Calculated properties

Compound & Space group & Case & Method & Remark & Specific surface energy [J/m^2] \\
\hline
monoclinic Sn2Te5 (111) surface & #12 & - & r²SCAN & - & 0.18 \\
hexagonal SrIn2P2 (20-21) surface & #194 & - & r²SCAN & may be polar & 0.81 \\
CeHfNi2 & Amm2 & (111) surface, no spin & r²SCAN & - & 1.33 \\
CuSi & Immm & (015) surface & r²SCAN & perhaps lowered by a distortion & 0.99 \\
rhombohedral Ca4IrO6 (12-32) surface & #167 & - & r2SCAN+rVV10 & - & 1.45 \\
Ca2Cu3O5 & Cmmm & (001) surface & r2SCAN+rVV10 & may be polar & 1.81 \\
orthorhombic YFe2GaC (112) surface & #63 & - & r²SCAN & - & 1.61 \\
orthorhombic MnCoB (110) surface & #69 & - & r²SCAN & - & 2.51 \\
MgBe2N2 & P-3m1 & (10-11) surface & r²SCAN & - & 1.22 \\
Zr2Ti3Si4 & P21/c & (111) surface & r²SCAN & - & 2.37 \\
tetragonal Ga4GeSb2Te (110) surface & #121 & - & r²SCAN & - & 0.57 \\
V5Ge3B & P63/mcm & (21-30) surface & r²SCAN & - & 2.06 \\
Pd3S2 & R32 & (11-23) surface & r²SCAN & - & 0.74 \\
tetragonal AgAlSnS4 (211) surface & #82 & - & r²SCAN & perhaps lowered by a distortion & 0.59 \\
orthorhombic monocalcium ferrite (131) surface & #63 & - & r2SCAN+U+rVV10 & - & 1.28 \\
Nb8Rh & R-3 & (3-2-12) surface & r²SCAN & - & 2.59 \\
monoclinic Ta6S (10-1) surface & - & - & r²SCAN & - & 2.22 \\
tetragonal ordered Mg0.5Hg0.5SnP2 (101) surface & #82 & - & r2SCAN+rVV10 & may be polar & 0.88 \\
monoclinic In2V2O7 (100) surface & #12 & - & r²SCAN & - & 0.88 \\
orthorhombic Sr2CuF6 (100) surface & #64 & - & r2SCAN+U+rVV10 & - & 0.64 \\
tetragonal Y5Ir3 (101) surface & #130 & - & r²SCAN & - & 1.28 \\
tetragonal ordered MgTe0.8S0.2 (310) surface & #82 & - & r2SCAN+rVV10 & - & 0.58 \\
CsSbS2 & P21/c & (100) surface & r²SCAN & - & 0.08 \\
monoclinic Ba2Cu2HfSe5 (31-1) surface & #12 & - & r²SCAN & - & 0.31 \\
Ge3Si & P-4m2 & (001) surface & r2SCAN+rVV10 & may be polar & 1.31 \\
LaHfN2 & R-3m & (10-14) surface & r²SCAN & - & 1.10 \\
hexagonal Nb2Cu3Ga (20-21) surface & #194 & - & r²SCAN & - & 2.08 \\
RhSn & P213 & (110) surface & r²SCAN & - & 1.13 \\
tetragonal Pr2ErSi2 (001) surface & #127 & - & r²SCAN & - & 1.30 \\
orthorhombic Sc2TeS2 (011) surface & #71 & - & r2SCAN+rVV10 & - & 0.51 \\
alpha-aluminum orthophosphate (01-12) surface & - & - & r2SCAN+rVV10 & - & 1.08 \\
monoclinic Ba2Pd9Sb3 (11-1) surface & #15 & - & PBEsol & - & 0.95 \\